We ran RPBE//rev-vdW-DF2 on the reaction Mo(C6H6)(CO)3(g) + 3/2 (CH3)2NNH2(g) → Mo(s) + C6H6(g) + 3/2 HN(CH3)2(g) + 3/2 CO2(g) + 3/2 HCN(g) (remark: this method missed its lab check, putting depositions too far uphill) and found that its reaction energy from total electronic energies is -1.02 eV, its Gibbs reaction energy at 200 °C, all gases at 1 bar each is -3.22 eV, its Gibbs reaction energy at 300 °C, all gases at 1 bar each is -3.65 eV and its Gibbs reaction energy at 400 °C, all gases at 1 bar each is -4.07 eV. When the reaction Ru(tmm)(CO)3(g) + 11 O3(g) → Ru(s) + 4 CO2(g) + 3 CO(g) + 11 O2(g) + 3 H2O(g) (tmm: trimethylenemethane) is calculated with rev-vdW-DF2 (remark: this method missed its lab check, putting depositions too far uphill), the reaction energy from total electronic energies is -35.20 eV, the Gibbs reaction energy at 200 °C, all gases at 1 bar each is -41.36 eV, the Gibbs reaction energy at 300 °C, all gases at 1 bar each is -42.66 eV and the Gibbs reaction energy at 400 °C, all gases at 1 bar each is -43.92 eV.